compound, symmetry, system, functional, E_form [eV]
Zr8O2N3, "R-3m, no. 166", "neutral missing N atom, N-rich", r²SCAN, 3.42